According to r2SCAN, ZnCaBa₄Se₂O₁₂ (R3̄m) has an enthalpy of formation of -2.15 eV per atom.
According to r2SCAN, Bi2SiO5 (Cmc21) has an enthalpy of formation of -1.98 eV per atom.